First-principles data

When a fluorine-for-carbon substitution complexed with a vanadium-for-silicon substitution in 4H-SiC (4H polytype, charge +3, spin 1/2, on the quasi-cubic site of C and the quasi-cubic site of Si, about C1 symmetry, nucleus: F with 1 Si at 1.82 Å, part of the defect, 2.82 Å from the atom with the most spin) is calculated with hybrid DFT (HSE06), the net spin on the atom (in its Voronoi cell) is 0.002 electrons.

We ran DD-PBE0 on HSE06 geometries on a nearest-neighbor Si_Hf–Ti_Hf pair in orthorhombic HfO2 [No. 29] (charge -3, spin 3/2, about C1 symmetry, nucleus: Ti with 7 O at 2.19 to 2.40 Å, part of the defect and with the most spin) (remark: a state with opposed spins is lower; the ground state is unsure; the electron may be partly the host's own) and found that its net spin on the atom (in its Voronoi cell) is 1.658 electrons.